At the PBEsol level, a cubic GaP(1 1 0) slab (11.7 Å film) shows a valence band maximum below the vacuum level of 5.33 eV. In experiments on the (110) surface of GaP (F-43m), the ionisation energy is 5.98 eV (single crystal, (110) face, 1x1 surface).

At the PBE level, a gamma''-Ni3Nb(1 0 0) slab (#139) (7.3 Å film) shows a density of states within about 0.2 eV of the Fermi energy of 1.050 states/eV per atom.

At the PET-OMat-S (machine-learned potential) level, a neutral barium vacancy defect in Ba2BiSb2 (#12) (25-atom cell, from the pure elements) shows a ΔE_f of 2.92 eV.

According to r²SCAN, the (11-20) surface plane of geikielite (MgTiO3) (#148) (7.6 Å film) has a valence band maximum below the vacuum level of 7.14 eV.

According to r²SCAN, ZrTiSiGe (Pm) has a density of states within about 0.4 eV of the Fermi energy of 0.372 states/eV per atom.

At the LDA level, rutile WO2 (#136) shows a density of states within about 0.4 eV of the Fermi energy of 0.319 states/eV per atom.

According to PBEsol, Pt2CuAl (#123) has a density of states within about 0.4 eV of the Fermi energy of 0.222 states/eV per atom.

At the PBEsol level, a bismuth-on-zirconium substitution in cubic BaZrO3 (#221) (1 in 8) shows a unit cell dimension a of 4.209 Å, a mean distance between the dopant and its 6 nearest neighbours of 2.195 Å and a ΔV_atom/V_atom of 1.362 %.

At the PBE+D3(BJ) level, TiSnS3Te (#156) shows a density of states within about 0.4 eV of the Fermi energy of 0.213 states/eV per atom.

At the HSE06@PBE level, a Mg3H2Cl4(1 0 0) slab (#139) (14.6 Å film) shows an electron affinity of 3.05 eV.

At the PBE level, a neutral Cl vacancy (21-fold site) in Ba2BiSbO4Cl2 (Amm2) (30-atom cell) shows a mean outward displacement of first-shell atoms from the defect site of -0.004 Å and a maximum host-atom displacement of 0.051 Å.

At the BLYP level, GaAl (Cmmm) shows a density of states within about 0.2 eV of the Fermi energy of 0.392 states/eV per atom.

According to PBE+D3(BJ), a free-standing 2D crystal of ordered W0.5Mo0.5S1.75Se0.25 (#6) (1 layer) (remark: doubtful) has an electron affinity of 3.85 eV.

At the rev-vdW-DF2 level, a free-standing 2D crystal of GeBiSbTe4 (#160) (1 layer) shows an electron affinity of 4.36 eV.

At the PBEsol level, Ca4Li5Al3 (P2/m) shows a volume per atom of 23.2 Å3/atom.

According to PBEsol, the (010) surface of ZrGeSi (Fdd2) (9.1 Å film) has a work function Φ of 3.56 eV.

According to LDA, a wurtzite ZnSe(10-10) slab (#186) (14.0 Å film) has a valence band maximum below the vacuum level of 5.87 eV. As measured, ZnSe (F-43m) has an ionisation energy of 6.82 eV (vacuum-cleaved surface).

At the PBEsol level, YAlO3 (#148) shows a bulk elastic modulus of 179 GPa. Experiment gives YAlO3 (Pnma) a bulk modulus of 192 GPa.

According to PBE+D3(BJ), MgIn (#123) has a theoretical VBM–CBM gap of 0.00 eV.

At the HSE06@PBE level, an ordered Ga0.25Al0.75P0.25As0.75(0 1 0) slab (#8) (4.0 Å film) shows a valence band maximum below the vacuum level of 6.05 eV.

According to PBE, a Ta2TiC3(10-10) slab (#164) (5.4 Å film) has a density of states within about 0.2 eV of the Fermi energy of 0.634 states/eV per atom.

According to PET-OMAD-S (machine-learned potential), MgAg2 (#71) has a lowest Γ-point phonon frequency excluding acoustic modes (imaginary reported as negative) of 110.7 cm⁻¹.

At the SCAN level, V2TaNbO8 (C222) shows a density of states within about 0.4 eV of the Fermi energy of 0.240 states/eV per atom, a spin polarisation in the vicinity of the Fermi level of 90.65 % and a largest atomic spin magnetic moment of 1.839 Bohr magnetons.

According to r²SCAN+rVV10, a free-standing 2D crystal of PbBr2 (#62) (1 layer) has an energy of cleavage of 0.15 J m-2.